Simulation summary

Formula & System & Method & Remark & Result \\
\hline
hydroxylated anatase TiO$_2$(001) (4.7 terminal OH nm⁻²) & reaction O-H* + (O)2Ti(OiPr)2* → (O)3Ti(OiPr)* + iPrOH (later ligand exchange; following O-H* + Ti(OiPr)4 → O-Ti(OiPr)3* + iPrOH and then O-H* + O-Ti(OiPr)3* → (O)2Ti(OiPr)2* + iPrOH; the grafted Ti is bonded to two O of the surface), 1.28 nm² cell & rev-vdW-DF2//r2SCAN+rVV10 & not checked against measurements; may be largely strain & reaction energy (to the separated products) 1.05 eV; reaction energy (to the adsorbed products, before desorption) 0.33 eV; desorption energy of the gaseous product 0.72 eV \\
step TaF$_5$* + Al* → TaF$_4$* + AlF* on Al$_3$Ta(110) with Al termination & - & optB88-vdW//rev-vdW-DF2 & this method puts whole depositions too far uphill & reaction energy (each species adsorbed separately) 0.12 eV \\
cyclo[CH$_2$CH$_2$CH$_2$CH$_2$CH$_2$CH]* → cyclo[CH$_2$CH$_2$CH$_2$CH$_2$CHCH]* + H* on Ru(10-15) & - & RPBE//rev-vdW-DF2 & not checked against measurements & reaction energy (each species adsorbed separately) -0.60 eV \\
amorphous HfO$_2$ with 6.7 OH/nm² & reaction O-H* + Ru(dmpd)2 → O-Ru(dmpd)* + Hdmpd (Ru(dmpd)2 = bis(2,4-dimethylpentadienyl)ruthenium), 1.19 nm² cell & ωB97M-V//r2SCAN+rVV10 & not checked against measurements; one patch of a glass that a learned potential made & reaction energy (from the separated reactants to the adsorbed products) -0.35 eV; reaction energy (from the separated reactants to the separated products) 0.18 eV; desorption energy of the gaseous product 0.53 eV \\